AuIrSr2N [P4/mmm, #123] by r2SCAN => width of hyperbolic range 0.00 eV, mean interband ε2 from 800 to 2500 nm 7.8
NiCoCaB2 [I-4m2, #119] by r2SCAN => width of hyperbolic range 0.00 eV, mean interband ε2 from 800 to 2500 nm 19
In6AgCa [P4/mmm, #123] by r2SCAN => width of hyperbolic range 0.00 eV, mean interband ε2 from 800 to 2500 nm 47
Ga2Pd3Mg [P4/mmm, #123] by r2SCAN => width of hyperbolic range 0.00 eV, mean interband ε2 from 800 to 2500 nm 24
Y3Mg2Ag3 [Immm] by r2SCAN => width of hyperbolic range 0.00 eV, mean interband ε2 from 800 to 2500 nm 34
Zr4CS5 [C2/m] by r2SCAN => width of hyperbolic range 0.43 eV, mean interband ε2 from 800 to 2500 nm 1.3
Sc2PSe [R-3m, #166] by r2SCAN => width of hyperbolic range 0.31 eV, mean interband ε2 from 800 to 2500 nm 3.5
Cu3Ni2La2 [C2/m, #12] by r2SCAN => width of hyperbolic range 0.00 eV, mean interband ε2 from 800 to 2500 nm 41
PdIrLa2P2O2 [P-4m2, #115] by r2SCAN => width of hyperbolic range 0.85 eV, mean interband ε2 from 800 to 2500 nm 8.1
Al7Cu2La2Ca [R-3m, #166] by r2SCAN => width of hyperbolic range 0.00 eV, mean interband ε2 from 800 to 2500 nm 38
Al4Au4Mg5 [I4/m, #87] by r2SCAN => width of hyperbolic range 0.00 eV, mean interband ε2 from 800 to 2500 nm 64
LiSc2Te3 [Immm] by r²SCAN+rVV10 => width of hyperbolic range 0.02 eV, mean interband ε2 from 800 to 2500 nm 2.9
AlZnTi6 [P4/mmm, #123] by r2SCAN => width of hyperbolic range 0.00 eV, mean interband ε2 from 800 to 2500 nm 48
TmRh2Ge2 [I4/mmm] by r2SCAN => width of hyperbolic range 0.00 eV, mean interband ε2 from 800 to 2500 nm 31
Ga11PdSr [C2/m, #12] by r2SCAN => width of hyperbolic range 0.00 eV, mean interband ε2 from 800 to 2500 nm 85
Zn9Pt2Ca3 [Immm, #71] by r2SCAN => width of hyperbolic range 0.00 eV, mean interband ε2 from 800 to 2500 nm 48